We ran GGA-PBEsol on InGeSb [Cm, monoclinic] and found that its volume per atom is 23.7 A^3/atom.

When NbVN2 (niobium vanadium nitride) [Pmm2, orthorhombic] (1/1 superlattice) is calculated with GGA-PBEsol, the average nearest-neighbor distance around V (CN = 6) is 2.106 Å.

When TiW2N3 [P63mc] is calculated with HSE12+SOC, the calculated bandgap is 0.00 eV.

When Zn4SeS2Te [Cm, monoclinic] is calculated with DFT-LDA (remark: doubtful: it includes the strain energy of another functional's geometry), the ΔEf is -0.58 eV atom⁻¹.

We ran GGA-PBEsol on ErPtP (erbium platinum phosphide) [F-43m, cubic] and found that its net magnetization is 0.94 μB/atom.

We ran GW (G0W0 from HSE06) on Tl2SCl4IBr [I4mm, tetragonal] and found that its calculated bandgap is 2.95 eV.

When Ba2Zn2AsSbF2 [P4mm] is calculated with GAM, the ΔEf is -1.67 eV atom⁻¹.

We ran HSE on Cd2Mg3S2Te3 [R3m, rhombohedral] ((0001) in-plane biaxial strain of +2%, no out-of-plane cell relaxation) and found that its average nearest-neighbour interatomic distance is 2.683 Å, its shortest Te nearest-neighbour distance is 2.777 Å and its longest Te bond length in the first coordination shell is 2.824 Å.